HSE06 run on C6H6CdN10O2S(1 0 1) surface (P-1), NS-terminated, with N beneath, from the bulk band edges finished: IP = 6.79 eV
r2SCAN run on W2C (Pbcn), dilute Mg solute on W's site finished: dissolution enthalpy under solute-saturated conditions = 0.20 eV, ΔV = 0.8 Å³ per solute atom